DFT results

* dried amorphous SiO2, with strained, exposed Si and 1.4 free OH per nm², F atom (in FN; bonded to N; accepting an H bond from O) of reacted NF3 (split into FNO (with O from the slab, with no bond to the surface) and 2 × F (on Si)), coverage 0.69 per nm²: HSE06 ΔSCF on r²SCAN+rVV10 geometries (remark: its lab check passed, but had no case like this; one small patch, and a learned potential made the glass; the surface is metastable, as it has a lower form; other products may be lower; less sure, as electrons probably drifted into a level that the hole pulls down) F 1s core-level binding energy (CLBE, from the surface's pre-adsorption vacuum level, aligned to one measured peak) 690.25 eV
* CdMe2 adsorbed on hydroxylated α-Al2O3(0001), with 15.3 bridging OH per nm², associative (non-dissociative) adsorption at 0.73 nm⁻²: ωB97M-V//r²SCAN+rVV10 (remark: not checked against measurements) adsorption energy, negative when adsorption is favourable -0.79 eV
* monoclinic (P21/c) Hf0.5Zr0.5O2 with Ti on 6.25% of the cation sites, clamped to the polar phase's (001) plane at 0% biaxial strain, in its own lowest orientation, one quasi-random Hf15Zr15Ti2O64 cell: LDA (remark: not checked against measurements) energy relative to the polar orthorhombic Pca2_1 film -43.4 meV per formula unit
* originally adsorbate-free NiSi(010) (space group setting Pnma, shortest cell edge b) after an uptake of 10.6 H atoms/nm², simulation cell with a 1.13 nm² cross-section parallel to the surface: r²SCAN+rVV10 (remark: a rebuilt layer, which a real surface needn't reach; the starting surface has a lower form) q_H from Bader charge analysis, averaged over added H with 1 Si in the first coordination shell -0.67 e, d(H-Si), mean for added H bonded to 1 Si 1.492 Å
* Si–Si backbond rupture by HF2⁻ in an aqueous medium at a Si(100) site modeled as SiF2-Si on an edge of a Si10 cage with H termination, 3 extra explicit H2O, [etchant] = 1 M, associative pathway: ωB97M-V/SMD//B3LYP-D4 (remark: this method missed its lab check; rough, as its top isn't a saddle) gas-phase electronic energy term in the Gibbs free energy barrier ΔG‡ at 25 °C 12.9 kJ/mol, implicit-solvent correction to the activation free energy at 25 °C 35.1 kJ/mol, ΔZPE‡ at 25 °C -5.5 kJ/mol, thermal correction to ΔH‡ at 25 °C (ZPE not included) 0.3 kJ/mol, entropy term (-TΔS) of the free energy barrier at 25 °C -3.1 kJ/mol
* aqueous oxidation of the Si-Si bond of SiH(SiH3)2-SiH3 (a cluster model of silicon) by H2O2 with F⁻, stepwise oxidation mechanism, with 3 additional explicit waters, etchant as a preformed complex at 1 M: LC-ωPBE-D3(BJ)/SMD//B3LYP-D4 (remark: this method missed its lab check) Gibbs free energy of the reactant complex relative to the separated reactants at 25 °C 21.6 kJ/mol, Gibbs energy change on forming the intermediate (bond not yet broken) from the isolated reactants at 25 °C 79.8 kJ/mol, ΔG(TS2) vs. separated reactants (Si–O formation, Si–Si and O–O scission, H transfer, 25 °C) 134.9 kJ/mol, G_rel of the product complex (25 °C, reference: infinitely separated reactants) -446.7 kJ/mol
* the reaction SiN(CH3)2* → N(CH3)2* + Si* on Si-terminated tetragonal MoSi2(112): r²SCAN+rVV10//rev-vdW-DF2 (remark: the same calculation in rev-vdW-DF2 missed its lab check; no saddle, as the path falls straight to the products; the top lies below the separated reactants or products) proposed-path barrier height above the adsorbed initial state -0.11 eV
* WC (space group P-6m2), randomly placed B atoms on C sites, 11.8 per 100 lattice sites, or 24% of the C sites: r²SCAN on PBEsol geometries density of states at the Fermi level 0.27 states/(eV atom)
* Mo(110) (clean surface), Cl atom (bonded to 3 Mo of the surface; one of 2 alike) of reacted Cl2 (split into 2 × Cl (on Mo)), adsorbed at an areal density of 0.89/nm²: r²SCAN on r²SCAN+rVV10 geometries (remark: other products may be lower) ground-state Bader charge of Cl -0.64 e, QTAIM charge of Cl in the presence of the core hole, including the hole's charge -0.12 e, extra electrons in the adsorbate's Bader volumes with the core hole relative to the ground state (overestimate of charge transfer) 0.49
* reaction BCl2(OH2)(g) + e⁻ → BCl(OH2)(g) + Cl⁻(g): r²SCAN-D4//ωB97X-D3(BJ) (remark: not checked against measurements; a ligand is only loosely held, with no true bond) 0 K thermochemical limit for the reaction 0.57 eV
* amorphous oxide with a metal composition of In:Ga:Zn = 10:1:1, O atom (bonded to 3 In and 1 Ga at 1.95 to 2.64 Å), no defects, quench #3: LAK on r²SCAN geometries (remark: such values missed their lab check; a learned potential made the glass) ¹⁷O NMR quadrupolar coupling parameter C_Q 3.47 MHz
* wurtzite Ga0.75Sc0.25N with Gd on 12.5% of the cation sites, stress-free, one quasi-random Ga30Sc12Gd6N48 cell, uniform polarization reversal through the layered hexagonal structure: r²SCAN+rVV10 (remark: this method missed its lab check; real films switch at far lower fields) Ec,int from the path's maximum slope, forward direction 19.1 MV/cm, Ec (intrinsic, max. path slope, backward) 19.4 MV/cm
* formation of [AlBr(H2O)5]²⁺ from [Al(H2O)6]³⁺ and Br⁻ in aqueous solution with release of H2O: ωB97M-V/SMD//B3LYP-D4 with no outer waters (remark: this method missed its lab check; the method's mean absolute error on like measurements is 8.1 log units) log10 of the stability constant at 25 °C 2.1, standard molar Gibbs energy of reaction at 25 °C -12.2 kJ/mol
* cyclo[CCCCHCHCH] adsorbed on Si/Ti-terminated C54-TiSi2(131) (axes a < b < c): rev-vdW-DF2 (remark: this method missed its lab check) formation energy relative to CH4(g) and H2(g) 6.66 eV
* Re atom inserted into amorphous WN, relaxed from the largest voids, site-averaged: r²SCAN (remark: a learned potential made the glass) QB(Re), relaxed site 0.79 e, volume of the Bader basin of Re at its resting site 14.6 Å3, magnetic moment of Re at rest 0.0 μ_B, first-neighbour distance of the Re atom at its local energy minimum 2.03 Å
* O vacancy near the interface of monoclinic HfO2(001) on amorphous SiO2, 6.0 Å into the amorphous SiO2 from interface 1, total charge 0, reaction: Si-Si + H2 → Si-H + H-Si: r²SCAN+rVV10 + transition-state theory with a kT/h prefactor (remark: one path at one site in one model; an end point may not be fully relaxed; the path dips below its start; the reactants have a lower arrangement; not checked against measurements) base-10 logarithm of the zero-point-corrected forward rate in s⁻¹ at 125 °C -18.0, base-10 logarithm of the zero-point-corrected forward rate in s⁻¹ at 400 °C -5.1